Simulation summary

According to r2SCAN, Cd3Ru2O9 in P-1 has a volume of 13.4 Å³/atom.

At the r²SCAN+D4 level, α-gallium germanium telluride shows a lowest optical vibration at Γ of 41 cm⁻¹, a highest vibration at Γ, with the longitudinal shift of 297 cm⁻¹ and a static permittivity across the layers of 8.51.